r2SCAN on r2SCAN+rVV10 geometries predicts that one He atom in amorphous Si3N4 (remark: not checked against measurements; a learned potential made the glass) has a gas permeation barrier, taken as the maximum insertion energy along the easiest path through the glass with respect to the free gas (median of 5 supercells) of 2.25 eV and an activation energy for diffusion, from the most stable site to the top of the easiest path through the glass (median of 5 cells) of 2.08 eV. PBE0-D3(BJ) on r2SCAN+rVV10 geometries predicts that one HCl molecule in organosilicate glass (SiCOH) with one methyl group to three Si (modelled as Si30C10O55H30) (at one cell's bottleneck, centred 1.48 Å from the nearest atom of the undisturbed glass, closest contact H to H 1.78 Å) (remark: not checked against measurements; the glass is a bond-switching model; the top is approximate, as no saddle converged) has a permeation energy barrier ΔE$_{perm}$ (top of the easiest pathway through the glass, with the free gas as zero) of -0.01 eV and an overall diffusion barrier along the optimal minimum-energy path (MEP) through the glass, referenced to the lowest-energy site of 0.42 eV. r2SCAN+rVV10 predicts that one Ne atom in amorphous SiO2 with one OH group to six Si (modelled as Si36O75H6) (at one cell's bottleneck, in a ring of 7 Si and 7 O atoms, centred 2.15 Å from the nearest atom of the undisturbed glass, closest contact Ne to O 2.52 Å) (remark: not checked against measurements; the glass is a bond-switching model) has a permeation energy barrier ΔE$_{perm}$ (top of the easiest pathway through the glass, with the free gas as zero) of 0.20 eV, an overall diffusion barrier along the optimal minimum-energy path (MEP) through the glass, referenced to the lowest-energy site of 0.36 eV and a ZPVE contribution to the permeation energy barrier of 0.02 eV. r2SCAN on r2SCAN+rVV10 geometries predicts that one H2O molecule in porous organosilicate glass (SiCOH) with two methyl groups to three Si (modelled as Si27C18O45H54) (at one cell's bottleneck, centred 2.9 Å from the nearest atom of the undisturbed glass, closest contact H to O 2.08 Å) (remark: the same calculation in r2SCAN+rVV10 missed its lab check on average over such films; the glass is a bond-switching model; a lower path may be missing) has a permeation energy barrier ΔE$_{perm}$ (top of the easiest pathway through the glass, with the free gas as zero) of -0.17 eV and an overall diffusion barrier along the optimal minimum-energy path (MEP) through the glass, referenced to the lowest-energy site of 0.19 eV. PBE0-D3(BJ) on r2SCAN+rVV10 geometries predicts that one CO molecule in amorphous organosilicate dielectric (SiCOH) containing one -CH3 group per silicon atom (simulated as Si$_{22}$C$_{22}$O$_{33}$H$_{66}$) (diffusion bottleneck in a single cell, its center 1.5 Å from the closest atom of the guest-free glass, closest contact d(O–H) = 2.38 Å) (remark: not checked against measurements; the glass is a bond-switching model) has a permeation energy barrier ΔE$_{perm}$ (top of the easiest pathway through the glass, with the free gas as zero) of 0.44 eV and an overall diffusion barrier along the optimal minimum-energy path (MEP) through the glass, referenced to the lowest-energy site of 0.63 eV. rev-vdW-DF2 on r2SCAN+rVV10 geometries predicts that one Ne atom in a-ZrO$_{2}$ (bottleneck geometry for a single cell: centre to nearest atom of the empty glass 0.75 Å, ring composition 4 Zr and 4 O, shortest guest–glass separation Ne···O 2.28 Å) (remark: not checked against measurements; a learned potential made the glass; bonds of the glass change) has a permeation energy barrier ΔE$_{perm}$ (top of the easiest pathway through the glass, with the free gas as zero) of 2.95 eV and an overall diffusion barrier along the optimal minimum-energy path (MEP) through the glass, referenced to the lowest-energy site of 2.43 eV. rev-vdW-DF2 on r2SCAN+rVV10 geometries predicts that one Kr atom in densified amorphous SiO2 (at one cell's bottleneck, in a ring of 7 Si and 7 O atoms, centred 1.91 Å from the nearest atom of the undisturbed glass, closest contact Kr to O 2.63 Å) (remark: not checked against measurements; the glass is a bond-switching model) has a permeation energy barrier ΔE$_{perm}$ (top of the easiest pathway through the glass, with the free gas as zero) of 3.02 eV and an overall diffusion barrier along the optimal minimum-energy path (MEP) through the glass, referenced to the lowest-energy site of 2.62 eV. rev-vdW-DF2 on r2SCAN+rVV10 geometries predicts that one CH4 molecule in hydrogenated amorphous silicon-carbon alloy (a-SiC:H) with 42 at.% H (model composition Si$_{40}$C$_{44}$H$_{60}$) (diffusion bottleneck in a single cell, its center 1.1 Å from the closest atom of the guest-free glass, closest contact d(H···H) = 1.73 Å) (remark: not checked against measurements; the glass is a bond-switching model) has a permeation energy barrier ΔE$_{perm}$ (top of the easiest pathway through the glass, with the free gas as zero) of 2.80 eV and an overall diffusion barrier along the optimal minimum-energy path (MEP) through the glass, referenced to the lowest-energy site of 2.28 eV. r2SCAN+rVV10 predicts that one Ar atom in trigonally bonded (sp²) a-BN (diffusion bottleneck in a single cell, its center 2.09 Å from the closest atom of the guest-free glass, closest contact d(Ar–B) = 2.32 Å) (remark: not checked against measurements; the glass is a bond-switching model; bonds of the glass change; counted from a lower form of the glass; one of the path's saddles is unconfirmed, so the barrier may be too low) has a permeation energy barrier ΔE$_{perm}$ (top of the easiest pathway through the glass, with the free gas as zero) of 4.34 eV, an overall diffusion barrier along the optimal minimum-energy path (MEP) through the glass, referenced to the lowest-energy site of 4.62 eV and a ZPVE contribution to the permeation energy barrier of 0.04 eV. rev-vdW-DF2 on r2SCAN+rVV10 geometries predicts that one H2O molecule in a-SiOₓ (x = 1.5, Si$_{44}$O$_{66}$ model) (bottleneck geometry for a single cell: centre to nearest atom of the empty glass 1.92 Å, ring composition 7 Si and 6 O, shortest guest–glass separation H···O 1.60 Å) (remark: not checked against measurements; the glass is a bond-switching model) has a permeation energy barrier ΔE$_{perm}$ (top of the easiest pathway through the glass, with the free gas as zero) of 0.28 eV and an overall diffusion barrier along the optimal minimum-energy path (MEP) through the glass, referenced to the lowest-energy site of 0.82 eV. rev-vdW-DF2 on r2SCAN+rVV10 geometries gives one Ne atom in a-TiO$_{2}$ (bottleneck geometry for a single cell: centre to nearest atom of the empty glass 1.64 Å, ring composition 5 Ti and 5 O, shortest guest–glass separation Ne···O 2.23 Å) (remark: not checked against measurements; a learned potential made the glass) a permeation energy barrier ΔE$_{perm}$ (top of the easiest pathway through the glass, with the free gas as zero) of 1.76 eV and an overall diffusion barrier along the optimal minimum-energy path (MEP) through the glass, referenced to the lowest-energy site of 1.68 eV. PBE0-D3(BJ) on r2SCAN+rVV10 geometries predicts that one Ar atom in amorphous SiCN:H dielectric whose H atomic fraction is 39% (represented by Si$_{36}$N$_{22}$C$_{28}$H$_{54}$) (at the bottleneck of one simulation cell, in a ring of 12 Si, 5 C and 7 N atoms, centered 1.4 Å from the nearest atom of the unperturbed glass, shortest contact Ar–H 2.29 Å) (remark: not checked against measurements; the glass is a bond-switching model) has a permeation energy barrier ΔE$_{perm}$ (top of the easiest pathway through the glass, with the free gas as zero) of 1.66 eV and an overall diffusion barrier along the optimal minimum-energy path (MEP) through the glass, referenced to the lowest-energy site of 1.91 eV. rev-vdW-DF2 on r2SCAN+rVV10 geometries gives one N2 molecule in a-HfSiO$_{4}$ (in one cell's bottleneck window, ringed by 3 Hf, 4 Si and 7 O, centered 1.52 Å from the nearest glass atom before guest insertion, minimum N–Hf separation 2.27 Å) (remark: not checked against measurements; a learned potential made the glass) a permeation energy barrier ΔE$_{perm}$ (top of the easiest pathway through the glass, with the free gas as zero) of 1.90 eV and an overall diffusion barrier along the optimal minimum-energy path (MEP) through the glass, referenced to the lowest-energy site of 2.16 eV. r2SCAN+rVV10 gives one NH3 molecule in hydrogenated amorphous silicon, with 10% H (modelled as H12Si108) (at one cell's bottleneck, centred 1.01 Å from the nearest atom of the undisturbed glass, closest contact N to Si 1.89 Å) (remark: not checked against measurements; a learned potential made the glass; bonds of the glass change; for the intact gas, which may also react with the glass; the gas only turns or shifts at the saddle; the barrier is only a lower bound for its path; a lower path may be missing; the top is approximate, as no saddle converged) a permeation energy barrier ΔE$_{perm}$ (top of the easiest pathway through the glass, with the free gas as zero) of 4.15 eV, an overall diffusion barrier along the optimal minimum-energy path (MEP) through the glass, referenced to the lowest-energy site of 5.31 eV and a ZPVE contribution to the permeation energy barrier of 0.09 eV. rev-vdW-DF2 on r2SCAN+rVV10 geometries gives one CH4 molecule in PSG with a 1:8 P:Si atomic ratio (modeled as Si$_{32}$P$_{4}$O$_{74}$) (one amorphous cell, at its Si9P1O10 ring bottleneck, nearest atom 2.12 Å from the center in the gas-free matrix, minimum penetrant–matrix distance H–O 2.07 Å) (remark: not checked against measurements; the glass is a bond-switching model) a permeation energy barrier ΔE$_{perm}$ (top of the easiest pathway through the glass, with the free gas as zero) of 1.42 eV and an overall diffusion barrier along the optimal minimum-energy path (MEP) through the glass, referenced to the lowest-energy site of 1.76 eV. rev-vdW-DF2 on r2SCAN+rVV10 geometries gives one Kr atom in fluorosilicate glass (SiOF) with 7 atomic percent fluorine (model composition Si$_{36}$F$_{8}$O$_{68}$) (bottleneck geometry for a single cell: centre to nearest atom of the empty glass 2.02 Å, ring composition 7 Si and 7 O, shortest guest–glass separation Kr···O 2.79 Å) (remark: not checked against measurements; the glass is a bond-switching model) a permeation energy barrier ΔE$_{perm}$ (top of the easiest pathway through the glass, with the free gas as zero) of 1.26 eV and an overall diffusion barrier along the optimal minimum-energy path (MEP) through the glass, referenced to the lowest-energy site of 1.54 eV. PBE0-D3(BJ) on r2SCAN+rVV10 geometries gives one Xe atom in organosilicate glass (SiCOH) with CH2 as a quarter of its bridges (modelled as Si32C16O48H32) (at one cell's bottleneck, in a ring of 12 Si, 3 C and 9 O atoms, centred 1.57 Å from the nearest atom of the undisturbed glass, closest contact Xe to H 2.62 Å) (remark: not checked against measurements; the glass is a bond-switching model) a permeation energy barrier ΔE$_{perm}$ (top of the easiest pathway through the glass, with the free gas as zero) of 0.81 eV and an overall diffusion barrier along the optimal minimum-energy path (MEP) through the glass, referenced to the lowest-energy site of 1.26 eV. rev-vdW-DF2 on r2SCAN+rVV10 geometries gives one N2 molecule in a-Si$_{2}$N$_{2}$O (diffusion bottleneck of a single cell, ring with 5 Si, 4 N and 1 O, center 1.04 Å from the nearest atom of the guest-free host, shortest contact d(N–O) = 2.19 Å) (remark: not checked against measurements; a learned potential made the glass; for the intact gas, which may also react with the glass) a permeation energy barrier ΔE$_{perm}$ (top of the easiest pathway through the glass, with the free gas as zero) of 6.38 eV and an overall diffusion barrier along the optimal minimum-energy path (MEP) through the glass, referenced to the lowest-energy site of 6.04 eV. r2SCAN on r2SCAN+rVV10 geometries gives one Ne atom in a-HfO$_{2}$ (diffusion bottleneck in a single cell, its center 1.31 Å from the closest atom of the guest-free glass, closest contact d(Ne–O) = 2.22 Å) (remark: not checked against measurements; a learned potential made the glass; bonds of the glass change; the gas only turns or shifts at the saddle; a lower path may be missing) a permeation energy barrier ΔE$_{perm}$ (top of the easiest pathway through the glass, with the free gas as zero) of 3.09 eV and an overall diffusion barrier along the optimal minimum-energy path (MEP) through the glass, referenced to the lowest-energy site of 1.95 eV. PBE0-D3(BJ) on r2SCAN+rVV10 geometries gives one H2O molecule in amorphous SiOCN with 11% H (modelled as Si40O40N18C10H14) (at one cell's bottleneck, in a ring of 7 Si, 2 N and 5 O atoms, centred 1.33 Å from the nearest atom of the undisturbed glass, closest contact H to O 1.40 Å) (remark: not checked against measurements; the glass is a bond-switching model; for the intact gas, which may also react with the glass) a permeation energy barrier ΔE$_{perm}$ (top of the easiest pathway through the glass, with the free gas as zero) of 0.73 eV and an overall diffusion barrier along the optimal minimum-energy path (MEP) through the glass, referenced to the lowest-energy site of 1.34 eV. PBE0-D3(BJ) on r2SCAN+rVV10 geometries predicts that one Cl2 molecule in a-Si$_{4}$O$_{5}$N$_{2}$ (one amorphous cell, at its Si8N3O5 ring bottleneck, nearest atom 2.13 Å from the center in the gas-free matrix, minimum penetrant–matrix distance Cl–O 2.57 Å) (remark: not checked against measurements; a learned potential made the glass; for the intact gas, which may also react with the glass) has a permeation energy barrier ΔE$_{perm}$ (top of the easiest pathway through the glass, with the free gas as zero) of 4.18 eV and an overall diffusion barrier along the optimal minimum-energy path (MEP) through the glass, referenced to the lowest-energy site of 4.13 eV. rev-vdW-DF2 on r2SCAN+rVV10 geometries predicts that one Ne atom in borophosphosilicate glass with three B and two P to 14 Si (modelled as Si28B6P4O75) (at one cell's bottleneck, in a ring of 5 Si, 1 B, 1 P and 7 O atoms, centred 2.25 Å from the nearest atom of the undisturbed glass, closest contact Ne to B 2.47 Å) (remark: not checked against measurements; the glass is a bond-switching model) has a permeation energy barrier ΔE$_{perm}$ (top of the easiest pathway through the glass, with the free gas as zero) of 0.32 eV and an overall diffusion barrier along the optimal minimum-energy path (MEP) through the glass, referenced to the lowest-energy site of 0.42 eV. r2SCAN+rVV10 predicts that one H2 molecule in a-GeS$_{2}$ (diffusion bottleneck in a single cell, its center 2.47 Å from the closest atom of the guest-free glass, closest contact d(H–S) = 2.48 Å) (remark: not checked against measurements; a learned potential made the glass) has a permeation energy barrier ΔE$_{perm}$ (top of the easiest pathway through the glass, with the free gas as zero) of 0.20 eV, an overall diffusion barrier along the optimal minimum-energy path (MEP) through the glass, referenced to the lowest-energy site of 0.30 eV and a ZPVE contribution to the permeation energy barrier of 0.08 eV. r2SCAN on r2SCAN+rVV10 geometries gives one H2O molecule in hydrogenated amorphous silicon nitride (SiN:H) with 20% H (modelled as Si44N62H26) (remark: not checked against measurements; the glass is a bond-switching model; for the intact gas, which may also react with the glass; may be too low, as a cell with no path isn't counted; in some cells the gas reacts beyond the saddle) a gas permeation barrier, taken as the maximum insertion energy along the easiest path through the glass with respect to the free gas (median of 4 supercells) of 1.50 eV and an activation energy for diffusion, from the most stable site to the top of the easiest path through the glass (median of 4 cells) of 2.03 eV.